First-principles data

Crystal & Space group & System & Theory & Remark & Result \\
\hline
oxidative addition Mo(CO)₅(g) + H₂S(g) → MoH(SH)(CO)₅(g) & - & - & transition-state theory with Eckart tunneling on CCSD(T)//ωB97X-D3(BJ) & the same calculation in ωB97M-V missed its lab check on rates; overstated, as the saddle lies below the reactants; may be far slower at low pressure; its basis overbinds saddles with such heavy atoms, so the barrier is probably too low & log₁₀[k_∞(100 °C)/(cm³ molec⁻¹ s⁻¹)] -12.2; log₁₀[k_∞(200 °C)/(cm³ molec⁻¹ s⁻¹)] -12.3; log₁₀[k_∞(300 °C)/(cm³ molec⁻¹ s⁻¹)] -12.3; log₁₀[k_∞(400 °C)/(cm³ molec⁻¹ s⁻¹)] -12.3 \\
exchange reaction GeCl₂(CH₃)₂(g) + Al(CH₃)₃(g) → GeCl(CH₃)₃(g) + Al(CH₃)₂Cl(g) & - & - & ωB97M-V//ωB97X-D3(BJ) & - & κ_Eckart (highest TS, 100 °C) 1; κ_Eckart (highest TS, 200 °C) 1; κ_Eckart (highest TS, 300 °C) 1; κ_Eckart (highest TS, 400 °C) 1 \\
α-cristobalite SiO₂(101) surface with 4.9 single silanol groups per nm² & - & loss peak (mostly the antisymmetric Si-O stretch of O bonded to two Si) in the infrared difference spectrum (after less before, reacting groups only, field normal to the surface, 20 cm-1 line width) of the step O-SiMe3* + SiCl4 → O-SiCl3* + SiMe3Cl (earlier: SiMe3(NMe2) binds at O-H and loses NMe2 as HNMe2), cell covering 1.6 square nanometres & r2SCAN+rVV10 & such values missed their lab check in r2SCAN+rVV10; the product may have lower forms & harmonic vibrational frequency 1085 1/cm \\
unsupported ultrathin film of rutile-phase SnO₂ (P42/mnm) consisting of 2 cation planes parallel to (101) & - & no adsorbates & r2SCAN on r2SCAN+rVV10 geometries & not checked against measurements & surface formation energy (mean of both faces) 1.61 J m-2; energy above the bulk P42/mnm rutile phase 1368.1 meV per cation; magnitude of the vacuum potential step across the slab 0.00 eV \\
the reaction CHCHCCHCHC* → CHCHCCHCH* + C* on Rh(100) & - & - & optB88-vdW//rev-vdW-DF2 & the same calculation in rev-vdW-DF2 missed its lab check & activation energy from the adsorbed reactant 0.81 eV \\
Ru at a Si site of the [001] Σ5 (310) symmetric tilt grain boundary in C1 (CaF2-type) NiSi₂ & - & Si substitutional site, 1.8 Å off the boundary plane, 1 solute/0.92 nm² & r2SCAN meta-GGA & not checked against measurements & E_seg vs. substitutional solute in bulk NiSi₂ (E_seg < 0: segregation favored) 0.30 eV \\
Be/O co-substituted wurtzite Al₀.₇₅Sc₀.₂₅N (8.33% of cation sites Be, 8.33% of anion sites O) & - & unstressed, one Al₃₂Sc₁₂Be₄N₄₄O₄ SQS, uniform polarity inversion across the flat-layer hexagonal state & r2SCAN meta-GGA & not checked against measurements & barrier height for polarization switching 128.7 meV per formula unit; reaction energy of polarization switching, E_final − E_initial, without dopant rearrangement 2.5 meV per formula unit; spontaneous polarization P_s (half the switched charge along c) 114.7 μC cm⁻² \\
gaseous TeMe2 & - & name: dimethyltellurium & G0W0@ωB97X-D3(BJ)//ωB97X-D3(BJ) & - & ionisation energy of occupied level 1, counted from the highest, degenerate levels grouped 7.7 eV \\
S(ads) on the (Co,Si)-terminated (110) face of CoSi₂ & - & lowest-energy site at a coverage of 1.2 S/nm² & rev-vdW-DF2 & - & S vibrational frequency (lowest of three modes, frozen lattice) 137 1/cm; wavenumber ν̃ of the second highest of three localised sulfur vibrations in a static lattice 168 1/cm; highest of the three S normal-mode frequencies in a rigid host 313 1/cm \\
exchange reaction GeH₂(CH₃)₂(g) + Al(CH₃)₃(g) → GeH(CH₃)₃(g) + AlH(CH₃)₂(g) & - & - & transition-state theory with Eckart tunneling on CCSD(T)//ωB97X-D3(BJ) & not checked against measurements; its basis overbinds saddles with such heavy atoms, so the barrier is probably too low & log₁₀[k_∞(100 °C)/(cm³ molec⁻¹ s⁻¹)] -29.1; log₁₀[k_∞(200 °C)/(cm³ molec⁻¹ s⁻¹)] -26.1; log₁₀[k_∞(300 °C)/(cm³ molec⁻¹ s⁻¹)] -24.2; log₁₀[k_∞(400 °C)/(cm³ molec⁻¹ s⁻¹)] -22.8 \\
MgO & Fm-3m & Ti on Mg's site next to a vacancy of O, charge 0, spin 1, about C4v symmetry, nucleus: Mg with 5 O at 2.09 to 2.11 Å, 4.08 Å from the atom with the most spin & HSE06 hybrid DFT & - & e²qQ/h for ²⁵Mg 1.76 MHz; asymmetry of the EFG tensor 0.00; net unpaired spin inside the atomic Voronoi polyhedron -0.035 electrons; l = 0 projected spin population in the atom's PAW sphere -0.004 electrons; p-projected spin magnetization within the atom's PAW sphere -0.003 electrons; N_d↑ − N_d↓ in the atom's PAW sphere -0.001 electrons \\
clean β-Si₃N₄(0001) slab & - & Si atom (bonded to 3 Cl and Si, and to N of the surface; one of 2 alike) of intact adsorbed Si2Cl6, at a coverage of 0.67/nm² & r2SCAN ΔSCF on r2SCAN+rVV10 geometries & not checked against measurements; the surface is metastable, as it has a lower form; partly dissociated, with a bond stretched by over 18%; at best metastable, as a reacted form is lower & Si 2p3/2 XPS chemical shift referenced to the Si atom bonded to Si and 3 Cl in the free Si₂Cl₆ molecule -1.46 eV; ΔBE_initial-state(Si 2p3/2) vs. Si bonded to 3 Cl and Si in Si₂Cl₆(g) -0.05 eV; final-state contribution to the Si 2p3/2 core-level shift relative to Si bonded to 3 Cl and Si in gas-phase Si₂Cl₆ -1.41 eV \\